Computed values

1. V₃Co [Pm-3n], +3% uniaxial strain along [110]: DFT (r2SCAN) volume 12.4 Å3/atom
2. InGa6As4Sb3 [Cm]: DFT (r2SCAN) volume 26.1 Å3/atom